## gas-phase reaction Hf(MeCp)2(CH3)2 + HOSiH2OSiH2OH → Hf(OSiH2OSiH2OH)(MeCp)(CH3)2 + MeCpH, second reactant: a molecular model of a pair of neighbouring silanols; surface modeled: silica; MeCpH: 1-methylcyclopentadiene
PW6B95-D3(BJ)//ωB97X-D3(BJ) results
remark: not checked against measurements; a proton relay through the neighboring OH wasn't searched, and can be far lower; another of the model's groups binds in the highest saddle, which may lie too low; part of the path wasn't followed, so the barrier may be higher
singlet TS enthalpy relative to isolated reactants (T = 298 K): 49.2 kJ mol⁻¹

## 4-layer stack of BN in Ab Bc Cb Ba stacking, sites labeled bottom to top, uppercase for anions and lowercase for cations
rev-vdW-DF2 results
remark: not checked against measurements
vertical distance between the adjacent surface atomic planes of layers 1 and 2, counted from the bottom: 3.273 angstrom
vertical distance between the adjacent surface atomic planes of layers 2 and 3, counted from the bottom: 3.277 angstrom
vertical distance between the adjacent surface atomic planes of layers 3 and 4, counted from the bottom: 3.270 angstrom

## amorphous Ga-Zn oxide (Ga:Zn = 1:5), O atom (bonded to 1 Ga and 3 Zn at 1.91 to 2.03 Å), defect-free, quenched sample 1
r²SCAN with semicore states results
remark: such values missed their lab check; a learned potential made the glass
¹⁷O quadrupole coupling C_Q (eQV_zz/h): -1.82 MHz

## the gas-phase ion-pair formation e⁻ + SnH2(NMe3) → SnH(NMe3)⁺ + H⁻ + e⁻
r²SCAN-D4//ωB97X-D3(BJ) results
remark: not checked against measurements
thermodynamic threshold energy at 0 K: 7.98 eV

## clean amorphous HfO₂ surface, etch step Br2(g) → Br (on 1 Hf) + Br (on 2 Hf and 1 O) (Br2 breaking its Br-Br bond), simulation cell with a 1.19 nm² cross-section parallel to the surface
r²SCAN+rVV10 results
remark: one patch of a glass that a learned potential made
change in activation energy on including zero-point energy, with the barrier taken from the path's initial configuration: 0.00 eV
ZPE correction to the transition-state energy (vs. separated reactants): 0.01 eV
zero-point contribution to the reaction energy, referenced to the separated reactants and taken to the product: 0.02 eV

## reduced-density amorphous InGaZnO₄ (ρ = 5.24 g cm⁻³), O atom (bonded to 1 In and 2 Ga; 3.43 Å from the defect) at interstitial H (charge -1; as H on metal; nearest metals In at 1.7 Å, Ga at 2.7 Å, Zn at 3.0 Å, Zn at 3.3 Å and Ga at 3.5 Å)
LAK on r²SCAN geometries results
remark: such values missed their lab check; a learned potential made the glass; usually not the lowest form at this charge
¹⁷O quadrupole coupling C_Q (eQV_zz/h): 5.35 MHz

## gas-phase dissociative electron attachment e⁻ + Si(nPr)Cl3 → SiCl3 + nPr⁻
CCSD(T)//ωB97X-D3(BJ) results
remark: not checked against measurements
thermodynamic threshold energy at 0 K: 3.96 eV

## single interstitial Ag atom in a-As₂Se₃, in the 0 charge state, mean over the most stable site of each cell
DD-PBE0 on r²SCAN geometries results
remark: not checked against measurements; a learned potential made the glass; charge or spin leaves the guest in some cells; the guest binds to a flaw of the glass in some cells
E_sol vs. isolated Ag atom: -2.11 eV

## TiN(100) + 11.2 Cl/nm² (adsorbed on the bare surface), reaction Cl(g) → Cl(surface), simulation cell with a 0.71 nm² cross-section parallel to the surface
rev-vdW-DF2//r²SCAN+rVV10 results
remark: not checked against measurements; a rebuilt layer, which a real surface needn't reach
average ΔE of reaction over the coverage range from zero to the present coverage: -3.20 eV

## amorphous GaZnO_x (Ga/Zn = 1/1), O atom (bonded to 1 Ga and 2 Zn; 2.49 Å from the defect) at an O vacancy holding one H (charge -1; as H on metal; the missing O was bonded to 2 Ga and 1 Zn; nearest metals Ga at 1.9 Å, Zn at 1.9 Å, Ga at 2.4 Å, Zn at 3.2 Å and Ga at 3.3 Å)
HSE06 on r²SCAN geometries results
remark: such values missed their lab check; a learned potential made the glass; metals trap two of the electrons, and in HSE06 such forms are almost never as stable as charge +1
¹⁷O quadrupole coupling C_Q (eQV_zz/h): -4.14 MHz

## bcc Mo(110) / 7.5 C atoms per nm² / CsCl-type NiAl(110) junction, written bottom/top, 9:6 surface unit cells matched, mismatch strain up to 2.5%, each crystal twisted by 16° from the previous one (close-packed rows)
LAK + Landauer transport results
remark: the same calculation in r2SCAN missed its lab check on sharp joins of pure metals; an idealized interface
RA product: 1.48 fΩ m²
average reflection probability R for electrons incident from the lower Mo side: 61.7 %
R̄ (incident from the upper NiAl): 60.7 %
Landauer conductance per unit area: 0.4134 ×10¹⁵ S/m²

## the aqueous cleavage of the Ge-H bond of Ge(SiH3)2(OH)-H (a cluster model of SiGe) by HF2⁻, 3 further explicit waters, etchant at 1 mol/L, direct path with no adduct
ωB97M-V/C-PCM//B3LYP-D4 results
remark: this method missed its lab check; the change with temperature is unreliable; ωB97M-V's barriers for Ge and SiGe are far above those from measured etch rates
log10 of the pseudo-first-order Eyring rate constant per bond in s⁻¹ at 80 °C and 1 mol/L etchant: -4.9

## gaseous RuO(OH), name: hydroxooxoruthenium
PBE0-D3(BJ)//ωB97X-D3(BJ) results
remark: a ground state's spin is unsure
relative electronic energy of the quartet state (doublet = 0): 0.12 eV

## 2H-WS₂ (space group P63/mmc) with N replacing 1.56% of the S atoms (5.7×10²⁰ cm⁻³), bulk layered structure, periodically repeated neutral impurities, r2SCAN+rVV10 lattice of the pure host, spin-orbit coupling not included
LAK on r²SCAN+rVV10 geometries results
remark: not checked against measurements
energy difference between the valence band edge and the Fermi level (Ev − EF): 0.276 eV
distance of the Fermi level below the bottom of the conduction band: 1.377 eV

## the gas-phase dissociation SbH2(OMe) → SbH(OMe) + H
B2GP-PLYP-D3(BJ)//ωB97X-D3(BJ) results
remark: not checked against measurements
bond dissociation energy at 0 K: 2.65 eV

## SiCl₃CH₃(ads) on W(110)
optB88-vdW//rev-vdW-DF2 results
remark: the same calculation in rev-vdW-DF2 missed its lab check on binding energies
Gibbs free energy change on adsorption (harmonic) at 200 °C and 10 Pa: 0.53 eV
Gibbs free energy change on adsorption (harmonic) at 300 °C and 10 Pa: 0.77 eV
Gibbs free energy change on adsorption (harmonic) at 400 °C and 10 Pa: 1.01 eV

## wurtzite AlN with In on 8.33% of the cation sites, with the dopants filling adjacent basal planes in turn, stress-free, Al44In4N48 cell, uniform polarization reversal through the layered hexagonal structure
DFT-PBEsol results
remark: not checked against measurements
ΔEsw (switching barrier): 239.9 meV per formula unit
E_reversed − E_initial (dopants fixed in place): 0.0 meV per formula unit
ferroelectric polarization Ps along c, half of the total reversal 2P_s: 132.3 μC cm⁻²

## amorphous mixed oxide of indium, gallium and zinc in the atomic proportions 1:4:1, Ga atom (bonded to 4 O; 3.25 Å from the defect) at an O vacancy holding two H (charge 0; as two H on metals; the missing O was bonded to 3 Ga; nearest metals Ga at 1.8 Å, Ga at 2.0 Å, Ga at 2.4 Å, Ga at 2.8 Å and Zn at 3.2 Å)
DFT-r2SCAN results
remark: not checked against measurements; a learned potential made the glass; with the core hole its sign may differ
initial-state Ga 1s core-level shift (CLS) from the mean Ga binding energy in the defect-free film: -0.35 eV
Ga 1s binding energy shift without final-state effects, relative to the same atom in the absence of the defect: -0.08 eV

## amorphous SiO2 with 4.1 OH per nm², inhibitor layer of benzoic acid (bound by PhCOOH + OH* → C7H5O2* + H2O), 1.45 nm² cell
HSE06-D3(BJ)//r²SCAN+rVV10 results
remark: r2SCAN+rVV10 missed its lab check on layers' densities and losses; one patch of a glass that a learned potential made; the slab has a lower form
saturation packing density, limited by available sites or by a loss of over 0.7 eV in energy gain relative to the first molecule: 3.4 molecules per nm²

## the reaction CH3CCHCCH* → CH2CCHCCH* + H* on Al/Co-terminated CoAl(110)
RPBE//rev-vdW-DF2 results
intrinsic activation energy of the surface step, from the adsorbed reactant: 0.93 eV

## gas-phase reaction AlH2(CH3O) → AlH3 + HCHO
ωB97M-V//PBE0-D3(BJ) results
remark: this method missed its lab check
ΔrH(298 K): 223.4 kJ mol⁻¹

## an isolated pair of neutral V and In atoms, lowest electronic state found, spin-unrestricted
scalar-relativistic LDA results
remark: unlike r2SCAN's
N↑ − N↓ at 0.45 Å separation: 0.00
N↑ − N↓ at 1.1 Å separation: 2
N↑ − N↓ at 1.2 Å separation: 2

## gallium phosphide, cobalt-for-gallium substitution, charge state -1, 3 unpaired electrons, free-carrier scattering neglected
HSE06 (partly with r²SCAN force constants) + T-matrix and Boltzmann transport results
remark: the same calculation in r2SCAN missed its lab check on dopants that give free carriers; the defect's scattering is probably a little low; leaves out scattering by the defect's spin or reorientation; the change in the bonds probably reaches beyond the atoms calculated
defect concentration for a 10% reduction in lattice thermal conductivity at 300 K: 4.1e+19 per cm³
defect concentration for a 50% reduction in lattice thermal conductivity at 300 K: 5.4e+20 per cm³

## SiH adlayer on the Ru(101̄1) surface, 0.93 nm² of surface per periodic cell
r²SCAN+rVV10//rev-vdW-DF2 results
average formation energy per adsorbate at a coverage of 15.1 nm⁻², relative to gas-phase SiH₄ and H₂: -1.69 eV

## gas-phase reaction Sb(vinyl)3 → Sb(vinyl)2 + vinyl
ωB97M(2)//PBE0-D3(BJ) results
remark: not checked against measurements
bond-breaking enthalpy at 298 K: 274.4 kJ mol⁻¹

## gaseous NiHI, name: hydridoiodonickel
r²SCAN-D4//ωB97X-D3(BJ) results
remark: not checked against measurements; probably a little low, as the bonds to iodine come out too short
first VDE of the corresponding monoanion: 2.69 eV

## second transition state in the aqueous cleavage of the Si-O bond of Si(OSiH3)2(OH)-OSiH3 (a cluster model of SiO2) by water (helped by F⁻), 3 further explicit waters, etchant at 1 mol/L, associative path; at this point: 2 H transfers
ωB97M-V/SMD//B3LYP-D4 results
Wiberg bond index of the Si–O bond to the leaving group: 0.65
q_IAO(central Si): 1.86 e
leaving-oxygen IAO charge: -1.01 e

## amorphous mixed oxide of indium, gallium and zinc in the atomic proportions 3:2:1, In atom (neighbours O at 2.06, 2.07, 2.10, 2.10 and 2.48 Å; nearest metal Ga at 3.02 Å; 2.33 Å from the defect) at an O vacancy (charge +1; the missing O was bonded to 3 In and 1 Ga; nearest metals Ga at 1.5 Å, In at 1.9 Å, In at 2.3 Å, In at 2.9 Å and Ga at 3.7 Å)
DFT-r2SCAN results
remark: a learned potential made the glass; this form is never the stable one in HSE06
site-projected s spin magnetisation (PAW sphere): -0.001 electrons
on-site p spin magnetisation within the PAW radius: -0.001 electrons
d-projected spin population within the atomic PAW sphere: 0.003 electrons

## gaseous Hf(NEt2)2, name: bis(diethylamido)hafnium
ωB97M-V//ωB97X-D3(BJ) results
remark: not checked against measurements
ionization energy without geometry relaxation: 6.02 eV
adiabatic ionization potential with rearrangement of the cation: 5.21 eV

## the gas-phase abstraction SiH4 + O → SiH3 + OH
ωB97X-D3(BJ) results
O–H internuclear separation for the new bond in the second-listed product: 0.98 angstrom
O-H Mayer BO (bond formed, product 2): 0.99
charge on the oxygen centre in the second product by Hirshfeld partitioning: -0.17 e

## gas-phase reaction Ga(iPr)3 → GaH(iPr)2 + propene
r²SCAN-D4//PBE0-D3(BJ) results
remark: not checked against measurements
ΔH_rxn at 298 K: 95.3 kJ mol⁻¹

## the reaction Ti(CH3CH(CH3)O)4* + H* → Ti(CH3CH(CH3)O)3* + CH3CH(CH3)OH* on Si-terminated C54-TiSi2(111)
r²SCAN+rVV10//rev-vdW-DF2 results
remark: this method puts whole depositions too far uphill
energy change of the surface reaction, each species adsorbed on its own: 0.85 eV